formula	space group	method	unit-cell parameter a [Å]	c lattice constant [Å]	theoretical density [g/cc]	mean nearest-neighbour distance [Å]	minimum interatomic distance [Å]
tetragonal ordered TlBr₀.₈I₀.₂	I4/mmm	r2SCAN	4.788	33.75	6.303	3.337	3.312